aluminum boride (AlB2) (#191), Si on the Al site, 1 of 8 replaced / r²SCAN / density of states within about 0.4 eV of the Fermi level: 0.124 states/eV per atom